First-principles data

Q: What does HISS give for a LaRhGa₃(1 0 0) slab (#107) (6.4-Å-thick slab)?
A: The density of states N(E) averaged over approximately E_F ± 0.2 eV is 0.529 states/eV per atom.